Simulation summary

* Ge2SiN4 (I-42d): PBE (remark: doubtful) ΔE_f -0.3 eV atom⁻¹
* rocksalt rubidium hydride (Fm-3m), (1 1 0)-oriented surface, thickness t = 12.6 Å: LDA VBM depth below vacuum 3.0 eV
* titanium iridium oxide (TiIrO4) (Cmmm), (0 1 0)-oriented surface, thickness t = 13.1 Å: PBE density of states within about 0.2 eV of the Fermi energy 0.500 states/eV per atom
* calcium yttrium silver germanide (CaYAgGe) (C2/m), (1 0 0)-oriented surface, thickness t = 16.6 Å: MACE-MPA-0 (machine-learned potential) E_surf 0.6 J/m2
* HgZnSSe (R3m), (11-20) surface, 16.3 Å film: PBEsol VBM depth below vacuum 5.6 eV
* trigonal tellurium (P3121), (10-11)-oriented surface, thickness t = 16.0 Å: WC WF 4.5 eV [observed: Te (P3121): work function 4.73 eV (thermal work function)]
* cubic nickel diarsenide, neutral vacancy on the Ni sublattice (V_Ni), calculated in a cell of 24 atoms: r2SCAN density of states within about 0.4 eV of the Fermi energy 0.393 states/eV per atom
* As1 Ga3 P2 (P3m1), (11-20)-oriented surface, thickness t = 5.8 Å: HSE06@PBE calculated bandgap 0.9 eV